r2SCAN gives a Zn atom (neighbours O at 1.94, 1.95, 2.02 and 2.05 Å; H at 1.85 Å; nearest metal Zn at 2.75 Å; 1.85 Å from the defect) at interstitial H (charge 0; as H on metal; nearest metals Zn at 1.8 Å, Zn at 1.9 Å, Zn at 2.4 Å, In at 2.6 Å and In at 2.9 Å) in amorphous In-Zn oxide (In:Zn = 2:1) (remark: a learned potential made the glass; the structure isn't a minimum in HSE06; the isotropic part lacks core polarization; this form is never the stable one in HSE06) an isotropic ⁶⁷Zn hyperfine coupling of -50.7 MHz, a principal ⁶⁷Zn hyperfine value (smallest in size) of -41.9 MHz, a principal ⁶⁷Zn hyperfine value (middle in size) of -47.6 MHz and a principal ⁶⁷Zn hyperfine value (largest in size) of -62.8 MHz.
PBEsol predicts that polar orthorhombic (Pca21) ZrO2 with Sc on 6.25% of the cation sites and compensating vacancies on 1.56% of the O sites ((111) film at -1% biaxial strain, one quasi-random Zr30Sc2O63 cell) (remark: not checked against measurements) has a lattice constant a of 5.221 Å, a lattice constant b of 5.027 Å and a lattice constant c of 5.074 Å.
r2SCAN-D4//ωB97X-D3(BJ) gives the gas-phase ion-pair formation e⁻ + GaMe3(OH2) → GaMe3⁻ + H2O⁺ + e⁻ (remark: not checked against measurements) a thermochemical threshold energy at 0 K of 12.82 eV.
rev-vdW-DF2 gives Ru/Si-terminated CsCl-structured RuSi(110) with adsorbed cyclo[C(CH₂CH₃)CH₂CH₂CH₂CH] (remark: this method missed its lab check on binding energies) a harmonic free energy of adsorption at 10 Pa (200 °C) of 0.45 eV, a harmonic free energy of adsorption at 10 Pa (300 °C) of 0.74 eV and a harmonic free energy of adsorption at 10 Pa (400 °C) of 1.02 eV.
PBEsol ΔSCF on r2SCAN+rVV10 geometries gives a C atom (bonded to 3 H and Al; one of 2 alike) of intact adsorbed AlMe2Cl on bare CoSi2(111), ending in a Si-Co-Si trilayer (coverage 0.91 per nm²) (remark: not checked against measurements; at best metastable, as a reacted form is lower) a core-level C 1s binding-energy shift (relative to C bonded to 3 H and Al in gaseous AlMe2Cl, after adding the adsorbate-free surface's work function) of -2.10 eV.
ωB97M-V//r2SCAN+rVV10 with a CCSD(T) cluster correction predicts that the reaction O-H* + AlCl3 → O-AlCl2* + HCl (first ligand exchange) on a-SiO₂ surface, OH coverage 4.1 nm⁻² (1.45 nm² cell) (remark: not checked against measurements; one patch of a glass that a learned potential made) has an adsorption energy before reaction (negative if bound) of -1.82 eV, a reaction energy (from the separated reactants to the separated products) of -0.96 eV, a reaction energy (from the separated reactants to the adsorbed products, before desorption) of -1.18 eV and a desorption energy of the gaseous product of 0.21 eV.
B3LYP-D4/C-PCM predicts that aqueous Si(OH)3-OZr(OH)3 (before any attack on the bond shown by the dash) has a Si-O distance (bond to the leaving group) of 1.606 Å.
HSE06 on r2SCAN+rVV10 geometries predicts that Hf₀.₅Zr₀.₅O₂:Ge (Pca2₁, Ge on 6.25% of cation sites) ((001) film at -3% biaxial strain, one quasi-random Hf15Zr15Ge2O64 cell, uniform polarization reversal through the tetragonal structure) (remark: not checked against measurements) has a switching barrier of 67.0 meV per formula unit.